Formula; Symmetry; Method; Remark; Alloy formation enthalpy from the I4/m parent compounds CuPt4 and MnPt4 [meV/atom]
MnCuPt8; P4/m; mBEEF; "not the ground state; doubtful: it includes the strain energy of another functional's geometry"; -6.176